DFT results

Q: What does DFT (r2SCAN) give for Ni8La (No. 166)?
A: The enthalpy of formation is -0.04 eV/atom.

Task: estimate the DFT (r2SCAN) result for PtMnRb2F6 (No. 139).
Answer: enthalpy of formation -2.45 eV/atom

Task: estimate the DFT-PBE result for Ir6Ce2B3 (No. 25).
Answer: enthalpy of formation -0.66 eV/atom

Task: estimate the DFT (r2SCAN) result for AuLi3Na2S3 (No. 66).
Answer: enthalpy of formation -1.20 eV/atom

Task: estimate the DFT-PBE result for Nb2Cs5S4Cl9 (No. 71).
Answer: enthalpy of formation -1.57 eV/atom

Task: estimate the DFT-PBE result for CeB5 (No. 123).
Answer: enthalpy of formation -0.34 eV/atom

Task: estimate the DFT (r2SCAN) result for Rb2NiH2 (I4/mmm).
Answer: enthalpy of formation 0.01 eV/atom

Q: What does DFT (r2SCAN) give for Cs2IO4(O2) (Cmmm)?
A: The enthalpy of formation is -0.77 eV/atom.

Task: estimate the DFT-PBE result for PdHgCs2Cl6 (No. 139).
Answer: enthalpy of formation -1.22 eV/atom

Task: estimate the DFT-PBE result for high-temperature LaBO3.
Answer: enthalpy of formation -3.08 eV/atom

Task: estimate the r²SCAN+rVV10 result for MnLi2F5 (No. 15).
Answer: enthalpy of formation -3.06 eV/atom

Task: estimate the DFT (r2SCAN) result for Ga6CuPa2 (No. 225).
Answer: enthalpy of formation -0.33 eV/atom

Task: estimate the DFT (r2SCAN) result for CrCsBr2Cl (No. 152).
Answer: enthalpy of formation -1.57 eV/atom

Q: What does DFT (r2SCAN) give for RbYSeO3Cl2 (No. 2)?
A: The enthalpy of formation is -2.23 eV/atom.

Q: What does DFT (r2SCAN) give for Fe3Sb (No. 221)?
A: The enthalpy of formation is 0.10 eV/atom.

Q: What does r²SCAN+D4 give for NO4SCl (No. 14)?
A: The enthalpy of formation is -0.71 eV/atom.

Q: What does r²SCAN+U give for Fe3Y2Ba3O12 (No. 146)?
A: The enthalpy of formation is -2.53 eV/atom.

Task: estimate the DFT (r2SCAN) result for Bi2Mg2Ca (No. 164).
Answer: enthalpy of formation -0.70 eV/atom

Q: What does r²SCAN+rVV10 give for CrNaCs2P2 (No. 72)?
A: The enthalpy of formation is -0.51 eV/atom.

Q: What does DFT (r2SCAN) give for Bi2Ca (No. 65)?
A: The enthalpy of formation is -0.60 eV/atom.

Task: estimate the r²SCAN+U result for Sc2FeO4 (No. 141).
Answer: enthalpy of formation -3.19 eV/atom

Task: estimate the DFT-PBE result for ZrSiS (No. 129).
Answer: enthalpy of formation -1.23 eV/atom

Task: estimate the r²SCAN+U result for AuFeK2F6 (No. 225).
Answer: enthalpy of formation -2.34 eV/atom

Task: estimate the DFT (r2SCAN) result for NdMn4Al8 (I4/mmm).
Answer: enthalpy of formation -0.35 eV/atom